First-principles data

According to r2SCAN meta-GGA, Ga6Ba5 (Cmmm) has a 5p-projected electron count per Ba site in the occupied bands of 6.0, a barycentre of the filled part of the Ba 5p band referenced to the Fermi energy of -14.06 eV, a 4s-projected electron count per Ga site in the occupied bands of 1.3, a barycentre of the filled part of the Ga 4s band referenced to the Fermi energy of -5.82 eV, a 4p-projected electron count per Ga site in the occupied bands of 2.7 and a barycentre of the filled part of the Ga 4p band referenced to the Fermi energy of -1.65 eV.

At the r2SCAN meta-GGA level, Zn3Ag6La2 (P-62m) shows a 5d-projected electron count per La site in the occupied bands of 2.5, a barycentre of the filled part of the La 5d band referenced to the Fermi energy of -1.99 eV, a 4f-projected electron count per La site in the occupied bands of 0.1, a barycentre of the filled part of the La 4f band referenced to the Fermi energy of -1.75 eV, a 4d-projected electron count per Ag site in the occupied bands of 9.8 and a barycentre of the filled part of the Ag 4d band referenced to the Fermi energy of -4.97 eV.

At the r²SCAN+rVV10 level, KAgThCl6 (P-31c) shows a 3p-projected electron count per K site in the occupied bands of 6.0, a mean energy of the filled potassium 3p states measured from the valence band edge of -11.98 eV, a 4d-projected electron count per Ag site in the occupied bands of 9.9, a mean energy of the filled silver 4d states measured from the valence band edge of -1.38 eV, a 6d-projected electron count per Th site in the occupied bands of 2.0 and a 5f-projected electron count per Th site in the occupied bands of 0.6.

According to r2SCAN meta-GGA, WZrCdO6 (P42nm) has a 2p-projected electron count per O site in the occupied bands of 4.9 and a mean energy of the filled oxygen 2p states measured from the valence band edge of -2.57 eV.

At the r2SCAN meta-GGA level, SnAg2BaGe (P4/nmm) shows a 5p-projected electron count per Sn site in the occupied bands of 3.0, a barycentre of the filled part of the Sn 5p band referenced to the Fermi energy of -2.60 eV, a 4s-projected electron count per Ge site in the occupied bands of 1.7, a barycentre of the filled part of the Ge 4s band referenced to the Fermi energy of -8.30 eV, a 4p-projected electron count per Ge site in the occupied bands of 3.5 and a barycentre of the filled part of the Ge 4p band referenced to the Fermi energy of -2.10 eV.

At the r²SCAN+rVV10 level, La2Au3As3 (P63/mcm) shows a 5d-projected electron count per La site in the occupied bands of 2.0, a barycentre of the filled part of the La 5d band referenced to the Fermi energy of -3.55 eV, a 4f-projected electron count per La site in the occupied bands of 0.2, a barycentre of the filled part of the La 4f band referenced to the Fermi energy of -2.39 eV, a 5d-projected electron count per Au site in the occupied bands of 9.6 and a barycentre of the filled part of the Au 5d band referenced to the Fermi energy of -5.24 eV.

According to r²SCAN+rVV10, ordered La2AsTe0.5Se0.5 (P2/m) has a 5d-projected electron count per La site in the occupied bands of 2.0, a 4f-projected electron count per La site in the occupied bands of 0.2, a barycentre of the filled part of the La 4f band referenced to the Fermi energy of -2.27 eV, a 4s-projected electron count per As site in the occupied bands of 1.5, a barycentre of the filled part of the As 4s band referenced to the Fermi energy of -10.57 eV and a 4p-projected electron count per As site in the occupied bands of 3.8.

According to r²SCAN+rVV10, GdNa3Br6 (P21/c) has a 5d-projected electron count per Gd site in the occupied bands of 1.7, a 4f-projected electron count per Gd site in the occupied bands of 7.1, a mean energy of the filled gadolinium 4f states measured from the valence band edge of -3.65 eV, a 4p-projected electron count per Br site in the occupied bands of 5.5 and a mean energy of the filled bromine 4p states measured from the valence band edge of -1.19 eV.

According to r²SCAN+rVV10, TaK3Po4 (I-43m) has a 3p-projected electron count per K site in the occupied bands of 6.0, a mean energy of the filled potassium 3p states measured from the valence band edge of -14.20 eV, a 5d-projected electron count per Ta site in the occupied bands of 3.7, a mean energy of the filled tantalum 5d states measured from the valence band edge of -1.91 eV, a 6p-projected electron count per Po site in the occupied bands of 4.7 and a mean energy of the filled polonium 6p states measured from the valence band edge of -1.59 eV.

According to r2SCAN meta-GGA, RhNi2Mg8 (C2/m) has a 3d-projected electron count per Ni site in the occupied bands of 9.2, a barycentre of the filled part of the Ni 3d band referenced to the Fermi energy of -1.54 eV, a 4d-projected electron count per Rh site in the occupied bands of 9.0 and a barycentre of the filled part of the Rh 4d band referenced to the Fermi energy of -2.02 eV.

At the r2SCAN meta-GGA level, LaRhPtGa2 (P4/nmm) shows a 5d-projected electron count per La site in the occupied bands of 2.0, a barycentre of the filled part of the La 5d band referenced to the Fermi energy of -2.83 eV, a 4f-projected electron count per La site in the occupied bands of 0.2, a barycentre of the filled part of the La 4f band referenced to the Fermi energy of -1.98 eV, a 4d-projected electron count per Rh site in the occupied bands of 8.4 and a barycentre of the filled part of the Rh 4d band referenced to the Fermi energy of -2.56 eV.

At the r2SCAN meta-GGA level, Y2HgO4 (C2/m) shows a 4d-projected electron count per Y site in the occupied bands of 1.2, a mean energy of the filled yttrium 4d states measured from the valence band edge of -2.24 eV, a 5d-projected electron count per Hg site in the occupied bands of 9.6, a mean energy of the filled mercury 5d states measured from the valence band edge of -6.03 eV, a 2p-projected electron count per O site in the occupied bands of 5.0 and a mean energy of the filled oxygen 2p states measured from the valence band edge of -1.66 eV.

At the r²SCAN+rVV10 level, U2YNa3Te6 (C2/m) shows a 4d-projected electron count per Y site in the occupied bands of 1.8, a 6d-projected electron count per U site in the occupied bands of 2.0, a 5f-projected electron count per U site in the occupied bands of 3.2, a mean energy of the filled uranium 5f states measured from the valence band edge of -0.24 eV, a 5s-projected electron count per Te site in the occupied bands of 1.7 and a mean energy of the filled tellurium 5s states measured from the valence band edge of -11.18 eV.

According to r2SCAN meta-GGA, Zn4Cu3MgLa2 (P-4m2) has a 3d-projected electron count per Zn site in the occupied bands of 10 and a barycentre of the filled part of the Zn 3d band referenced to the Fermi energy of -7.37 eV.

At the r2SCAN meta-GGA level, SnZn2Rh4Mn (P4/mmm) shows a 5s-projected electron count per Sn site in the occupied bands of 1.3, a barycentre of the filled part of the Sn 5s band referenced to the Fermi energy of -8.65 eV, a 5p-projected electron count per Sn site in the occupied bands of 2.8 and a barycentre of the filled part of the Sn 5p band referenced to the Fermi energy of -4.42 eV.

According to r2SCAN meta-GGA, Sn2Nb4CN (P-3m1) has a 4d-projected electron count per Nb site in the occupied bands of 4.0, a barycentre of the filled part of the Nb 4d band referenced to the Fermi energy of -3.26 eV, a 5s-projected electron count per Sn site in the occupied bands of 1.4, a barycentre of the filled part of the Sn 5s band referenced to the Fermi energy of -8.07 eV, a 5p-projected electron count per Sn site in the occupied bands of 2.7 and a barycentre of the filled part of the Sn 5p band referenced to the Fermi energy of -3.68 eV.

At the r2SCAN meta-GGA level, Li4O3H3Cl (P21/m) shows a 2p-projected electron count per O site in the occupied bands of 5.3, a mean energy of the filled oxygen 2p states measured from the valence band edge of -1.54 eV, a 1s-projected electron count per H site in the occupied bands of 0.3, a mean energy of the filled hydrogen 1s states measured from the valence band edge of -4.32 eV, a 3p-projected electron count per Cl site in the occupied bands of 5.7 and a mean energy of the filled chlorine 3p states measured from the valence band edge of -1.45 eV.

According to r²SCAN+U, SrCo2SbF8 (P-1) has a 2p-projected electron count per F site in the occupied bands of 5.6 and a barycentre of the filled part of the F 2p band referenced to the Fermi energy of -7.31 eV.

According to r2SCAN meta-GGA, Al3AgLa3 (C2/m) has a 3p-projected electron count per Al site in the occupied bands of 2.2 and a barycentre of the filled part of the Al 3p band referenced to the Fermi energy of -1.82 eV.

At the r2SCAN meta-GGA level, Ga3NiMg3 (C2/m) shows a 3d-projected electron count per Ni site in the occupied bands of 9.0, a barycentre of the filled part of the Ni 3d band referenced to the Fermi energy of -1.94 eV, a 4s-projected electron count per Ga site in the occupied bands of 1.4, a barycentre of the filled part of the Ga 4s band referenced to the Fermi energy of -6.44 eV, a 4p-projected electron count per Ga site in the occupied bands of 2.9 and a barycentre of the filled part of the Ga 4p band referenced to the Fermi energy of -2.84 eV.

According to r2SCAN meta-GGA, AlYLa (P-6m2) has a 3p-projected electron count per Al site in the occupied bands of 2.4 and a barycentre of the filled part of the Al 3p band referenced to the Fermi energy of -1.26 eV.

According to r²SCAN+rVV10, SnPb2SrBr8 (P2/m) has a 4p-projected electron count per Br site in the occupied bands of 5.5 and a mean energy of the filled bromine 4p states measured from the valence band edge of -2.32 eV.

At the r²SCAN+rVV10 level, C6H24F6N2O2Sn (C2/m) shows a 2p-projected electron count per N site in the occupied bands of 3.8, a mean energy of the filled nitrogen 2p states measured from the valence band edge of -6.36 eV, a 1s-projected electron count per H site in the occupied bands of 0.7, a mean energy of the filled hydrogen 1s states measured from the valence band edge of -4.79 eV, a 5s-projected electron count per Sn site in the occupied bands of 0.5 and a mean energy of the filled tin 5s states measured from the valence band edge of -5.90 eV.

At the r2SCAN meta-GGA level, Nb3Ti3Ge2Si (P-62m) shows a 4p-projected electron count per Ge site in the occupied bands of 3.0, a barycentre of the filled part of the Ge 4p band referenced to the Fermi energy of -3.64 eV, a 3p-projected electron count per Si site in the occupied bands of 3.1 and a barycentre of the filled part of the Si 3p band referenced to the Fermi energy of -3.53 eV.